compound & case & functional & remark & log10 of the reactive sticking coefficient at 300 °C, neglecting site blocking by the layer \\
\hline
dissociation of adsorbed (CH3)3CNH2 into adsorbed CH3C(CH2)(CH3)NH2 and H on F-precovered Rh(111) (9.9 F atoms per nm²) & simulation cell of 1.01 nm² in the surface plane & harmonic transition-state theory on rev-vdW-DF2 & this method missed its lab check on clean surfaces' barriers; any barrier to entering the layer is left out; may be too fast, as any rise to the separated fragments isn't counted & 0.0 \\
reaction MoH2Cp2* → MoHCp2* + H* on Mo(110) precovered with 11.4 O per nm² & simulation cell of 1.75 nm² in the surface plane & harmonic transition-state theory on optB88-vdW//rev-vdW-DF2 & the same calculation in rev-vdW-DF2 missed its lab check on clean surfaces' barriers; the layer has a lower arrangement that the search missed; the barrier may be far too high, as the path may not begin at the reactant's lowest pose; the layer rearranges into a higher form than its reference, and a lower one may exist; only an estimate, as no saddle converged; may be too fast, as any rise to the separated fragments isn't counted & 0.0 \\
HCOOH(ads) → COOH(ads) + H(ads) on Ru(0001) with 2.9 nm⁻² of preadsorbed trimethylenemethane & 1.02 nm² cell, tmm: trimethylenemethane & harmonic transition-state theory on RPBE//rev-vdW-DF2 & the barrier may be far too high, as the top wasn't joined to the reactant; any barrier to entering the layer is left out; no saddle, as the path falls straight to the products & -16.8 \\
bond-breaking step H2O* → OH* + hydrogen adatom on iridium (111) with a preadsorbed CH2CHCH2 density of 2.9 nm⁻² & simulation cell of 1.03 nm² in the surface plane & harmonic transition-state theory on rev-vdW-DF2 & this method missed its lab check on clean surfaces' barriers; any barrier to entering the layer is left out & -4.6 \\
RuCl2(CO)3* → RuCl(CO)3* + Cl* on H-precovered, Al-terminated RuAl(100) (13.0 H/nm²) & simulation cell of 1.07 nm² in the surface plane & harmonic transition-state theory on RPBE//rev-vdW-DF2 & the layer rearranges into a higher form than its reference, and a lower one may exist; any barrier to entering the layer is left out; may be too fast, as any rise to the separated fragments isn't counted & 0.0 \\
reaction NiCp(NO)* → Ni(Cp)* + NO* on Al/Ni-terminated NiAl(110) precovered with 4.3 C2H5 per nm² & simulation cell of 0.94 nm² in the surface plane & harmonic transition-state theory on rev-vdW-DF2 & this method missed its lab check on clean surfaces' barriers; the barrier may be too high, as the path starts above the reactants' lowest state; the layer rearranges into a higher form than its reference, and a lower one may exist; may be too fast, as any rise to the separated fragments isn't counted & 0.0 \\